{"compound": "PtIrW2", "space_group": "P4/mmm", "method": "HSE06", "remark": "doubtful: it includes the strain energy of another functional's geometry", "E_f [eV atom⁻¹]": -0.27}
{"compound": "ordered Sc3Ga0.25Al0.75", "space_group": "P4/mmm", "system": "Mn atom occupying a Sc lattice site (Mn_Sc) (site 3 of 5), 1 out of 24", "method": "PBEsol", "N(E) within ~0.4 eV of EF [states/eV per atom]": 1.223, "total magnetic moment per cell [Bohr magnetons]": 0.028, "maximum site-projected spin moment [Bohr magnetons]": 2.853, "degree of spin polarisation around EF [%]": 7.55}